Calculated properties

PBE0-D3(BJ) on r2SCAN+rVV10 geometries predicts that the reaction Sn-O + HCl → Sn-Cl + H-O of one molecule with one Sn-O bond in amorphous-phase SnO$_{2}$ (local geometry of one bond selected for a low transition state: length 2.05 Å, Sn–O–Sn angles involving it 106° and 126°, 5 O nearest neighbours at the attacked Sn, 3 Sn at the leaving O) (remark: a learned potential made the glass; the molecule falls apart with no barrier; the attacked bond doesn't fully break) has a calculated cell bandgap at the Γ point after the reaction of 3.08 eV.
ωB97M-V/SMD//B3LYP-D4 gives Si–Si bond cleavage in the silicon cluster model SiF$_{3}$-SiH$_{3}$ by OH⁻ in the presence of N(CH$_{3}$)$_{4}$⁺ in aqueous solution (extra explicit H2O: 3, etchant: 1 mol/L, preassociated, mechanism: associative) (remark: this method missed its lab check) a gas-phase electronic energy component of the Gibbs free energy of activation at 25 °C of 76.9 kJ/mol, a continuum solvation component of the Gibbs free energy barrier at 25 °C of 5.3 kJ/mol, a contribution of the zero-point energy change to the free energy of activation at 25 °C of -7.5 kJ/mol, a thermal enthalpy part of the Gibbs energy barrier at 25 °C of -0.9 kJ/mol and an entropic component of the activation free energy (−TΔS, 25 °C) of 1.8 kJ/mol.
HISS gives an O vacancy near the interface of amorphous ZrO2 on amorphous Al2O3 (5.4 Å into the amorphous ZrO2 from interface 1) (remark: one site in one model; a lower structure may be missing; the same calculation in HSE06 missed its lab check) a thermodynamic transition level ε(+2/0) relative to the valence band maximum of amorphous ZrO$_{2}$ of 4.72 eV.
LAK on r2SCAN geometries predicts that the F-43m GaP host with tellurium incorporated at 3.12% of the phosphorus lattice positions (7.7×10²⁰ cm⁻³) (regularly spaced neutral dopants, constrained to the pristine r2SCAN cell, no SO coupling) (remark: the same calculation in HSE06 missed its lab check; the sampled k-points may miss some valleys) has a m*$_{e}$,opt of the undoped host at matched carrier density with jellium compensation of 0.443 m_0 and an unscreened Drude plasma energy with the dopants replaced by jellium at the same free-electron density of 1.55 eV.
r2SCAN+rVV10 predicts that the reaction WF6 → WF5* + F* (dissociative adsorption) on GaAs(110) clean surface (lateral cell area of 1.35 nm²) (remark: not checked against measurements) has an adsorption energy before reaction (negative if bound) of -0.51 eV and an E(product) − E(separated reactants) of -0.38 eV.
TASK predicts that a V_O–2H complex near the Al$_{2}$O$_{3}$/GaN(0001) interface (0.8 Å into amorphous Al$_{2}$O$_{3}$ from interface 1 (Ga face, (0001), of GaN)) (remark: one site in one model; a metastable level in HSE06; the passivant doesn't stay bonded at the defect; a nearby site is lower; a lower state of another sort isn't counted; the same calculation in HSE06 missed its lab check) has a defect transition level (+4/+3) above E$_{V}$ of GaN of 0.83 eV.
PBEsol on r2SCAN+rVV10 geometries predicts that a polar orthorhombic Hf$_{0.5}$Zr$_{0.5}$O$_{2}$(111) thin film (space group Pca2_1) with rhodium (111) top and bottom electrodes shorted together (6 cation planes thick, ordered alloy, fcc Rh strained to fit the film, abrupt single-domain model, polarization counted from cubic fluorite, with 1/2 O added for each outermost cation at its top interface, polarized away from the top interface) (remark: not checked against measurements) has an out-of-plane electric field in the film (negative when opposite to the polarization) of -2.5 MV/cm.
HSE06 (partly with r2SCAN force constants) + T-matrix gives Cu substituting for In in cubic In$_{2}$O$_{3}$ (In position of site symmetry S$_{6}$, defect charge +2) (remark: not checked against measurements; the defect's scattering is probably a little low; a charged defect's resonance can depend on the cell's size) a lowest resonance frequency in phonon scattering from the phase shifts, including broad resonances of 4.7 THz.
ωB97M-V//r2SCAN+rVV10 gives the reaction Sn* + 4 F* + 4 Zn(C2H5)2(g) → Sn vacancy + Sn(C2H5)4(g) + 4 ZnF(C2H5)(g) at a top Sn atom (originally bonded to 6 F) on SnF4(001) (1.65 nm² cell) (remark: r2SCAN+rVV10 missed its lab check on which materials etch) an overall energy of reaction per atom etched of 2.35 eV.
HSE06 gives V_O defect in the interface region of a-La$_{2}$O$_{3}$ on a-SiO$_{2}$ (4-coordinated site (all La) in amorphous La$_{2}$O$_{3}$, 1.5 Å away from interface 2) (remark: one site in one model; a lower electronic state wasn't relaxed; a nearby site is lower; a lower state of another sort isn't counted; not converged with the cell's size; this method missed its lab check) a thermodynamic transition level ε(+1/0) relative to the valence band maximum of amorphous La$_{2}$O$_{3}$ of 3.63 eV, a trap depth below the conduction band of amorphous La$_{2}$O$_{3}$, +1/0 transition of 1.10 eV, a thermodynamic transition level ε(+1/0) relative to the valence band maximum of amorphous SiO$_{2}$ of 5.77 eV and a trap depth below the conduction band of amorphous SiO$_{2}$, +1/0 transition of 1.71 eV.
HSE06 predicts that Pt at an interstitial site in ZnO (remark: a further charge may be stable; a lower state may be missing; this method missed its lab check) has a q$_{max}$ (stable charge states) of 4 e and a minimum stable charge state of 0.00 e.
LAK on r2SCAN geometries gives an O atom (neighbours Zn at 2.04 Å (which has 4 O), Zn at 2.05 Å (3 O), In at 2.06 Å (6 O), In at 2.13 Å (6 O); 3.56 Å from the defect) at an O vacancy holding one H (charge -1; as H on metal; the missing O was bonded to 1 In, 1 Ga and 1 Zn; nearest metals In at 1.9 Å, Ga at 2.0 Å, Zn at 2.4 Å, In at 2.5 Å and Ga at 3.0 Å) in amorphous indium gallium zinc oxide with an atomic ratio of In:Ga:Zn = 3:2:1 (remark: such values missed their lab check; a learned potential made the glass; it may ionize in a larger cell; metals trap two of the electrons, and in HSE06 such forms are almost never as stable as charge +1; includes a lasting rearrangement of the glass) a nuclear quadrupole coupling constant C_Q of ¹⁷O of 3.19 MHz and a quadrupolar asymmetry parameter η$_{Q}$ of 0.75.